With r2SCAN+rVV10, we obtain for Se7SiW4 (C2/m) (middle impurity pair) a minimum distance between the two silicon atoms of 2.612 angstrom.

Calculations on Ga6Al15Si2P19 (P1) (far pair) with DFT (r2SCAN) yield a minimum distance between the two silicon atoms of 6.785 angstrom.

With DFT (PBEsol), we obtain for Ir8O15Si (P1) (long dopant–dopant distance) a minimum distance between the two silicon atoms of 3.020 angstrom.

With DFT (r2SCAN), we obtain for Al8Pd7Si (I4/mmm) (two solute atoms near each other) a minimum distance between the two silicon atoms of 3.226 angstrom.